At the HSE06//r2SCAN+rVV10 level, a lone platinum adatom on a hexagonal BN monolayer (remark: the same calculation in r2SCAN+rVV10 missed its lab check on barriers) shows a lowest hopping diffusion barrier of 0.693 eV.